Calculated properties

RPBE on r²SCAN geometries predicts that an extra W atom in amorphous Ru50Ti50 (relaxed from the largest voids, mean over sites) (remark: not checked against measurements; a learned potential made the glass) has an incorporation energy with respect to bulk W of 0.92 eV and a solution energy at the transition state of the lowest-barrier hop (bulk W reference) of 1.94 eV.